Simulation summary

compound  space group  method  remark  result
La$_{3}$FeRu$_{2}$Co$_{6}$  C2/m  DFT (PBEsol)  doubtful: it relaxed to a cell whose proportions differ from the given one's by over 8%  density of states within about 0.4 eV of the Fermi level 1.060 states/eV per atom; spin polarisation near the Fermi level -33.34 %; shear modulus (Hill average) 43.68 GPa; Young's modulus (Hill average) 116.3 GPa; highest zone-centre vibration of the computed cell 295.5 cm⁻¹; largest spin moment on one atom 1.914 μB
Pd5Ag4  I4/mmm  DFT (PBEsol)  -  density of states within about 0.4 eV of the Fermi level 0.698 states/eV per atom; shear modulus (Hill average) 54.24 GPa; Young's modulus (Hill average) 146.5 GPa; elastic constant C11 252.2 GPa; elastic constant C12 94.87 GPa; elastic constant C13 142.1 GPa